Simulation summary

1. model of the nitrided Si(110)–SiO2 interface, Si atom (bonded to 3 O at 1.60 to 1.62 Å and 1 N at 1.72 Å; 0.9 Å into the amorphous SiO2 from the interface) in a stack: r2SCAN ΔSCF on HSE06 geometries (remark: atoms' shifts narrowly missed their lab check; one small model of the interface; the frozen core made Si's shifts 12% too large in test molecules; includes this model's interface dipole) ΔE_B(Si 2p) referenced to the average line position inside the silicon 3.01 eV